Calculated properties

orthorhombic Al3PSb2 (Pmm2); PET-OMat-S (machine-learned potential); formation energy: -0.26 eV/atom
orthorhombic ordered BaYAs0.5P0.5 (Imma); r²SCAN+rVV10; formation energy: -1.03 eV/atom
trigonal WVS2Te2 (P3m1); HSE (remark: doubtful: it includes the strain energy of another functional's geometry); formation energy: -0.57 eV/atom
orthorhombic Zn3AgRh2 (Cmmm); optB88-vdW (remark: doubtful: it includes the strain energy of another functional's geometry); formation energy: -0.29 eV/atom